Simulation summary

| Crystal | Space group | System | Theory | Remark | Result |
|---|---|---|---|---|---|
| Ba3Rh2O7 | I4/mmm | - | PBEsol | - | density of states within about 0.4 eV of the Fermi level 0.699 states/eV per atom; spin polarisation near the Fermi level -16.37 %; largest spin moment on one atom 0.451 μB |
| SnSi3C2Ge2 | Fmm2 | neutral lithium at an interstitial site (Li_i), 32-atom supercell | SG4 | doubtful: the cells may differ in a second way, such as a distortion that only some of them made, so their differences needn't come from the stated change | density of states within about 0.4 eV of the Fermi level 0.235 states/eV per atom |
| Hf2Ni12P7 | P-6 | titanium on the hafnium site (TiHf) (15-fold site), substituted fraction x = 1/4 | AM05 | - | density of states within about 0.4 eV of the Fermi level 0.501 states/eV per atom |
| Nb2PdAl3 | P63/mmc | - | MS0 | - | density of states within about 0.4 eV of the Fermi level 0.399 states/eV per atom |
| La2Zn2SiGe | C2/m | - | r²SCAN | - | density of states within about 0.4 eV of the Fermi level 0.555 states/eV per atom; shear modulus (Hill average) 60.32 GPa; Young's modulus (Hill average) 144.4 GPa; energy of mixing from LaZnSi and LaZnGe in the P63/mmc structure -0.829 meV/atom; Poisson's ratio (Hill average) 0.197; longitudinal speed of sound in a polycrystal 5.088 km/s |
| Zn2Ga | I4/mmm | germanium on the gallium site (GeGa), substituted fraction x = 1/9 | HISS | doubtful: the cells may differ in a second way, such as a distortion that only some of them made, so their differences needn't come from the stated change | density of states within about 0.4 eV of the Fermi level 0.209 states/eV per atom |
| RuRhCoAl | P3m1 | neutral N interstitial, 36-atom cell | r²SCAN | - | density of states within about 0.4 eV of the Fermi level 0.695 states/eV per atom; spin polarisation near the Fermi level -31.82 %; net spin moment of the cell 24.62 μB; largest spin moment on one atom 2.147 μB |
| Hf3AlN | Cmcm | - | PBEsol | - | density of states within about 0.4 eV of the Fermi level 0.508 states/eV per atom |
| FeCo7Pt8 | C2/m | - | GAM | - | density of states within about 0.4 eV of the Fermi level 1.056 states/eV per atom; spin polarisation near the Fermi level -70.43 %; largest spin moment on one atom 3.164 μB |
| HfTiMo2N2 | Pm | neutral Ti-on-Hf antisite, 24-atom cell | TM | - | density of states within about 0.4 eV of the Fermi level 0.476 states/eV per atom |
| LaPdGa5 | P4/mmm | Ce substituting for La, 1 in 4 | HSE06 | - | density of states within about 0.4 eV of the Fermi level 0.389 states/eV per atom |
| Cu14ZnIn | P4/mmm | neutral missing copper atom (VCu) (site 4 of 5), 32-atom supercell | r2SCAN+rVV10 | - | density of states within about 0.4 eV of the Fermi level 0.291 states/eV per atom |